Computed values

When MgGeZnSe3 (#156) (at 1 GPa) is calculated with SCAN+rVV10, the V/N is 20.1 A^3/atom.
We ran PBEsol on Sb7O5F11 (C2) (at 7.5 GPa) and found that its V/N is 12.8 A^3/atom.
We ran HSE06+D3 on C10H5Cl2NO2 (P-1) (at 2 GPa) (remark: doubtful) and found that its electron effective mass is 5.68 m_0.
We ran GAM on HfCrCN (#14) (remark: doubtful: it includes the strain energy of another functional's geometry) and found that its enthalpy of formation is -0.12 eV atom⁻¹.